Calculated properties

Formula	Case	Functional	Remark	Result
wurtzite ZnO(0001) capacitor with short-circuited Ag(111) electrodes	8 cation layers thick, fcc Ag strained to match the film, abrupt interfaces, single domain	r2SCAN+rVV10	not checked against measurements; sensitive to the k-mesh; a band edge is near the Fermi level in r2SCAN+rVV10, so carriers may spill into the film	internal electric field along the film normal (positive along the polarization) -1.9 MV/cm
orthorhombic (Pca2_1) HfO$_{2}$(111) ferroelectric capacitor with Ru(0001) electrodes at zero bias	6 cation planes thick, hcp Ru strained to fit the film, abrupt single-domain model, polarization counted from cubic fluorite, with 1/2 O added for each outermost cation at its top interface, polarized toward the top interface	RPBE on r2SCAN+rVV10 geometries	not checked against measurements	internal electric field along the film normal (positive along the polarization) 3.6 MV/cm
shorted capacitor of polar (Pca21) Hf0.5Zr0.5O2 (001) on Ti-ended TiN(111) and under Nb-ended NbN(111)	8 cation planes thick, ordered alloy, rock-salt TiN and rock-salt NbN strained to fit the film, abrupt single-domain model, polarization counted from cubic fluorite, polarized away from the top interface	TASK on r2SCAN+rVV10 geometries	not checked against measurements; an electrode reconstructed; the film became distorted at an interface	internal electric field along the film normal (positive along the polarization) -4.1 MV/cm
metal–ferroelectric–metal stack (P4mm PbZr$_{0.5}$Ti$_{0.5}$O$_{3}$ (001) film, CoAl (001) electrodes with Co termination, short-circuited)	16 cation planes thick, ending in (Zr,Ti)O2 below and PbO above, ordered alloy, CsCl-type CoAl strained to fit the film, abrupt single-domain model, polarized away from the top interface	LDA on r2SCAN+rVV10 geometries	not checked against measurements; sensitive to spin; a band edge is near the Fermi level in r2SCAN+rVV10, so carriers may spill into the film	internal electric field along the film normal (positive along the polarization) -4.0 MV/cm
orthorhombic (Pca2_1) ZrO$_{2}$(001) ferroelectric capacitor with Ir(111) electrodes at zero bias	8 cation layers, mismatch taken up by straining the fcc Ir, abrupt interfaces, no domain walls, P = 0 taken at cubic fluorite	LDA on r2SCAN+rVV10 geometries	not checked against measurements; the electrode is strained by up to 6.2%	internal electric field along the film normal (positive along the polarization) 0.0 MV/cm
ferroelectric Pca2_1 Hf$_{0.5}$Zr$_{0.5}$O$_{2}$(001) film sandwiched between Ti-terminated TiC(111) electrodes under short-circuit conditions	thickness: 8 cation planes, alloy: ordered, electrodes: TiC (B1) strained to the film, model: abrupt single-domain, P reference: cubic fluorite	r2SCAN+rVV10	not checked against measurements; the film became distorted at an interface	internal electric field along the film normal (positive along the polarization) -2.7 MV/cm
a shorted capacitor of polar (Pca21) Hf0.5Zr0.5O2 (111) between Pt(111) electrodes	6 cation planes thick, ordered alloy, fcc Pt strained to fit the film, abrupt single-domain model, polarization counted from cubic fluorite, with 1/2 O added and 1/2 H added for each outermost cation at its top interface, polarized toward the top interface	r2SCAN+rVV10	not checked against measurements; an electrode reconstructed	internal electric field along the film normal (positive along the polarization) 1.8 MV/cm
a shorted capacitor of tetragonal (P4mm) PbZr0.5Ti0.5O3 (001) between O-ended IrO2(101) electrodes	11 cation planes thick, ending in (Zr,Ti)O2, ordered alloy, rutile IrO2 strained to fit the film, abrupt single-domain model	PBEsol on r2SCAN+rVV10 geometries	not checked against measurements; the electrode is strained by up to 5.9%; an electrode reconstructed	internal electric field along the film normal (positive along the polarization) -5.0 MV/cm
shorted parallel-plate capacitor made of (0001)-oriented WZ Zn$_{0.67}$Mg$_{0.33}$O and (111)-oriented, nitrogen-terminated HfN electrodes	film thickness 8 cation planes, less abundant cation ordered in zigzag chains, rock-salt-structured HfN strained in-plane to match the film, atomically sharp interfaces, single-domain state	LDA on r2SCAN+rVV10 geometries	not checked against measurements; an electrode reconstructed; a band edge is near the Fermi level in r2SCAN+rVV10, so carriers may spill into the film	internal electric field along the film normal (positive along the polarization) -3.3 MV/cm
orthorhombic (Pca2_1) Hf$_{0.5}$Zr$_{0.5}$O$_{2}$(001) ferroelectric capacitor with W(110) electrodes at zero bias	8 cation planes thick, ordered alloy, bcc W strained to fit the film, abrupt single-domain model, polarization counted from cubic fluorite, with 1/2 O removed and 1/2 F added for each outermost cation at its top interface, polarized away from the top interface	TASK on r2SCAN+rVV10 geometries	not checked against measurements	internal electric field along the film normal (positive along the polarization) 4.2 MV/cm
ferroelectric orthorhombic (Pca2_1) Hf$_{0.5}$Zr$_{0.5}$O$_{2}$(001) sandwiched between short-circuited Si-terminated CoSi$_{2}$(001) electrodes	8 cation planes thick, ordered alloy, fluorite-type CoSi2 strained to fit the film, abrupt single-domain model, polarization counted from cubic fluorite, with 1/2 F added for each outermost cation at its top interface, polarized toward the top interface	RPBE on r2SCAN+rVV10 geometries	not checked against measurements; the electrode is strained by up to 5.1%	internal electric field along the film normal (positive along the polarization) 0.0 MV/cm
ferroelectric Pca2_1 Hf$_{0.5}$Zr$_{0.5}$O$_{2}$(001) film sandwiched between Ti-terminated TiN(111) electrodes under short-circuit conditions	8 cation planes thick, ordered alloy, rock-salt TiN strained to fit the film, abrupt single-domain model, polarization counted from cubic fluorite, with La in place of all the outermost cations and 1/2 O removed for each outermost cation at its top interface, polarized toward the top interface	LDA on r2SCAN+rVV10 geometries	not checked against measurements; sensitive to spin	internal electric field along the film normal (positive along the polarization) 0.5 MV/cm
tetragonal P4mm PbTiO$_{3}$(001) ferroelectric capacitor with Pt(001) electrodes under short-circuit boundary conditions	17 cation planes, PbO-terminated, fcc Pt strained to the film, abrupt single-domain model, Ba in place of all the outermost cations at the top interface, polarized toward the top interface	TASK on r2SCAN+rVV10 geometries	not checked against measurements; carriers spilled into the film in r2SCAN+rVV10, so barriers and fields reflect a pinned band edge, not the interface	internal electric field along the film normal (positive along the polarization) -4.4 MV/cm
shorted capacitor with a tetragonal PbTiO$_{3}$ (001) ferroelectric layer (P4mm) on SrRuO$_{3}$(001) with SrO termination and under Al(001)	TiO$_{2}$-ended film 17 cation planes thick, cubic perovskite SrRuO$_{3}$ and fcc Al in-plane matched to the film, abrupt single-domain, down-polarized state reached by spontaneous switching from up	r2SCAN+rVV10	not checked against measurements; an electrode reconstructed; carriers spilled into the film in r2SCAN+rVV10, so barriers and fields reflect a pinned band edge, not the interface	internal electric field along the film normal (positive along the polarization) 0.0 MV/cm
a shorted capacitor of polar (Pca21) HfO2 (001) between Si-ended NiSi2(001) electrodes	8 cation planes thick, fluorite-type NiSi2 strained to fit the film, abrupt single-domain model, polarization counted from cubic fluorite	self-consistent HSE06 on r2SCAN+rVV10 geometries	not checked against measurements; the electrode is strained by up to 6.7%; an electrode reconstructed; a hybrid is unreliable in the metal	internal electric field along the film normal (positive along the polarization) -1.8 MV/cm
ferroelectric orthorhombic (Pca2_1) Hf$_{0.5}$Zr$_{0.5}$O$_{2}$(001) sandwiched between CoAl(110) electrodes under short-circuit conditions	8-cation-plane slab with ordered cations, CoAl in the CsCl structure epitaxially strained to the slab, atomically abrupt contacts, no domain walls, zero of polarization at cubic fluorite	RPBE on r2SCAN+rVV10 geometries	not checked against measurements; the electrode is strained by up to 6.9%; sensitive to spin	internal electric field along the film normal (positive along the polarization) 6.4 MV/cm
shorted parallel-plate capacitor made of (0001)-oriented WZ AlN and (111)-oriented, titanium-terminated TiN electrodes	8 cation planes thick, rock-salt TiN strained to fit the film, abrupt single-domain model, with 2/3 N added for each outermost cation at its top interface, polarized away from the top interface	RPBE on r2SCAN+rVV10 geometries	not checked against measurements; an electrode reconstructed	internal electric field along the film normal (positive along the polarization) -3.2 MV/cm
tetragonal P4mm PbZr$_{0.5}$Ti$_{0.5}$O$_{3}$(001) ferroelectric capacitor with V(001) electrodes under short-circuit boundary conditions	17 cation planes thick, ending in PbO, ordered alloy, bcc V strained to fit the film, single domain	PBEsol on r2SCAN+rVV10 geometries	not checked against measurements; the electrode is strained by up to 5.3%; an interface reacted	internal electric field along the film normal (positive along the polarization) -1.0 MV/cm
shorted capacitor with a tetragonal BaTiO$_{3}$ (001) ferroelectric layer (P4mm) on SrRuO$_{3}$(001) with SrO termination and under Al(001)	TiO$_{2}$-ended film 17 cation planes thick, cubic perovskite SrRuO$_{3}$ and fcc Al in-plane matched to the film, abrupt single-domain, down-polarized state reached by spontaneous switching from up	TASK on r2SCAN+rVV10 geometries	not checked against measurements; an electrode reconstructed; carriers spilled into the film in r2SCAN+rVV10, so barriers and fields reflect a pinned band edge, not the interface	internal electric field along the film normal (positive along the polarization) 1.4 MV/cm
a shorted capacitor of tetragonal (P42/nmc) ZrO2 (100) between Rh(110) electrodes	8 cation planes thick, clamped to the polar phase's lattice, pseudocubic indices, fourfold axis in the plane along the polar phase's long axis, fcc Rh strained to fit the film, abrupt single-domain model	LDA on r2SCAN+rVV10 geometries	not checked against measurements	electric field across the film thickness (magnitude) 0.0 MV/cm
shorted parallel-plate capacitor made of (0001)-oriented WZ Al$_{0.67}$Sc$_{0.33}$N and (111)-oriented, titanium-terminated TiN electrodes	8 cation planes thick, ordered alloy with zigzag chains of the rarer cation, rock-salt TiN strained to fit the film, single domain, with Mg in place of all the outermost cations at its top interface, polarized toward the top interface	LDA on r2SCAN+rVV10 geometries	not checked against measurements; the electrode is strained by up to 5.6%; an interface reacted	internal electric field along the film normal (positive along the polarization) 2.9 MV/cm
orthorhombic (Pca2_1) HfO$_{2}$(001) ferroelectric capacitor with W(110) electrodes at zero bias	8 cation planes thick, bcc W strained to fit the film, abrupt single-domain model, polarization counted from cubic fluorite, with 1/2 O removed for each outermost cation at its top interface, polarized toward the top interface	TASK on r2SCAN+rVV10 geometries	not checked against measurements	internal electric field along the film normal (positive along the polarization) -1.7 MV/cm
ferroelectric Pca2_1 HfO$_{2}$(001) film sandwiched between Ti-terminated TiN(111) electrodes under short-circuit conditions	8 cation planes thick, rock-salt TiN strained to fit the film, abrupt single-domain model, polarization counted from cubic fluorite, with 1/2 O removed for each outermost cation at its top interface, polarized toward the top interface	TASK on r2SCAN+rVV10 geometries	not checked against measurements	internal electric field along the film normal (positive along the polarization) -5.6 MV/cm
orthorhombic (Pca2_1) ZrO$_{2}$(111) ferroelectric capacitor with Ru(0001) electrodes at zero bias	6 cation planes thick, hcp Ru strained to fit the film, abrupt single-domain model, polarization counted from cubic fluorite, with 1/2 O added for each outermost cation at its top interface, polarized toward the top interface	RPBE on r2SCAN+rVV10 geometries	not checked against measurements	internal electric field along the film normal (positive along the polarization) 3.2 MV/cm
ferroelectric Pca2_1 Hf$_{0.5}$Zr$_{0.5}$O$_{2}$(001) film sandwiched between O-terminated IrO$_{2}$(100) electrodes under short-circuit conditions	8 cation planes thick, ordered alloy, rutile IrO2 strained to fit the film, abrupt single-domain model, polarization counted from cubic fluorite, with 1 O removed for each outermost cation at its top interface, polarized toward the top interface	PBEsol on r2SCAN+rVV10 geometries	not checked against measurements; some inner layers became tetragonal or distorted; an electrode reconstructed	internal electric field along the film normal (positive along the polarization) -9.8 MV/cm
orthorhombic (Pca2_1) Hf$_{0.5}$Zr$_{0.5}$O$_{2}$(001) ferroelectric capacitor with Mo(110) electrodes at zero bias	single-domain cation-ordered film of 10 cation layers, sharp interfaces, bcc Mo electrodes strained to the film lattice, P relative to cubic fluorite	RPBE on r2SCAN+rVV10 geometries	not checked against measurements	internal electric field along the film normal (positive along the polarization) -0.5 MV/cm
a shorted capacitor of tetragonal (P4mm) PbZr0.5Ti0.5O3 (001) between Rh-ended RhAl(001) electrodes	17 cation planes thick, ending in PbO, ordered alloy, CsCl-type RhAl strained to fit the film, abrupt single-domain model	LDA on r2SCAN+rVV10 geometries	not checked against measurements; the electrode is strained by up to 5.2%	internal electric field along the film normal (positive along the polarization) -1.4 MV/cm
a shorted capacitor of polar (Pca21) Hf0.5Zr0.5O2 (001) between RuAl(110) electrodes	8 cation planes thick, ordered alloy, CsCl-type RuAl strained to fit the film, abrupt single-domain model, polarization counted from cubic fluorite, with 1/2 O added and 1/2 H added for each outermost cation at its top interface, polarized away from the top interface	PBEsol on r2SCAN+rVV10 geometries	not checked against measurements	internal electric field along the film normal (positive along the polarization) 0.5 MV/cm
a shorted capacitor of tetragonal (P4mm) PbTiO3 (001) on SrO-ended SrRuO3(001) and under Ir(001)	17 cation planes thick, ending in TiO2, cubic perovskite SrRuO3 and fcc Ir strained to fit the film, abrupt single-domain model, polarized away from the top interface	LDA on r2SCAN+rVV10 geometries	not checked against measurements; carriers spilled into the film in r2SCAN+rVV10, so barriers and fields reflect a pinned band edge, not the interface	internal electric field along the film normal (positive along the polarization) -2.1 MV/cm
(001)-oriented ferroelectric KNbO$_{3}$ film (P4mm) sandwiched between short-circuited VN(001) electrodes	17 cation planes thick, ending in KO, rock-salt VN strained to fit the film, started as one domain, polarity named as it started	r2SCAN+rVV10	not checked against measurements; the film split into two opposed domains, so its polarization and field are only means; carriers spilled into the film in r2SCAN+rVV10, so barriers and fields reflect a pinned band edge, not the interface; rough, as the potential in the film isn't linear	internal electric field along the film normal (positive along the polarization) -0.1 MV/cm
wurtzite Al$_{0.67}$Sc$_{0.33}$N(0001) capacitor with short-circuited Mo(110) electrodes	8 cation planes thick, ordered alloy with zigzag chains of the rarer cation, bcc Mo strained to fit the film, single domain, with Si in place of all the outermost cations at its top interface, polarized away from the top interface	RPBE on r2SCAN+rVV10 geometries	not checked against measurements; an interface reacted	internal electric field along the film normal (positive along the polarization) 2.9 MV/cm
a shorted capacitor of wurtzite Ga0.67Sc0.33N (0001) between Ti-ended TiC(111) electrodes	8 cation planes thick, ordered alloy with zigzag chains of the rarer cation, rock-salt TiC strained to fit the film, single domain	r2SCAN+rVV10	not checked against measurements; the electrode is strained by up to 6.3%; an interface reacted; rough, as the potential in the film isn't linear	internal electric field along the film normal (positive along the polarization) -3.0 MV/cm